First-principles data

crystal & symmetry & case & functional & remark & result \\
\hline
orthorhombic strontium hafnate & Pnma & Mn$_{Hf}$ center, 1 in 8 & WC & - & total spin moment m$_{s}$ of the cell 3 μ_B; largest atomic spin magnetic moment 2.638 μ_B \\
MnO$_6$Ti$_2$Zn & R3 & neutral vacancy on the zinc sublattice (VZn), 40-atom cell & r2SCAN+rVV10 & - & total spin moment m$_{s}$ of the cell 18 μ_B; largest atomic spin magnetic moment 4.195 μ_B \\
ordered AgGaS$_{1.5}$Te$_{0.5}$ & C2 & Pb$_{Ga}$ center, 1 in 8 & DFT (PBEsol) & doubtful: the moment doesn't fit the electron count, so bands are partly filled on this k-mesh & total spin moment m$_{s}$ of the cell 0.884 μ_B; largest atomic spin magnetic moment 0.122 μ_B \\
scheelite-type calcium molybdate & - & Ti$_{Ca}$ center, 1 in 4 & DFT (PBEsol) & doubtful: it relaxed to a cell whose proportions differ from the given one's by over 8% & total spin moment m$_{s}$ of the cell 1.764 μ_B; largest atomic spin magnetic moment 0.772 μ_B \\
GeSe2 & I-42d & I substituting for Se, 1 in 32 & r2SCAN+rVV10 & - & total spin moment m$_{s}$ of the cell 1 μ_B; largest atomic spin magnetic moment 0.114 μ_B \\
GaAl5N4P2 & Cm & neutral Al-on-P antisite (site 2 of 2), 24-atom cell & DFT (LDA) & doubtful & total spin moment m$_{s}$ of the cell 0.005 μ_B \\
24R-SiC & R3m & Be substituting for Si (site 4 of 8), 12.5% Be & DFT (r2SCAN) & doubtful & total spin moment m$_{s}$ of the cell 0.464 μ_B; largest atomic spin magnetic moment 0.185 μ_B \\
SrTa$_{4}$O$_{11}$ & P6$_{3}$22 & Mn$_{Ta}$ center (site 2 of 2), 1 in 8 & DFT (PBEsol) & - & total spin moment m$_{s}$ of the cell 2 μ_B; largest atomic spin magnetic moment 1.693 μ_B \\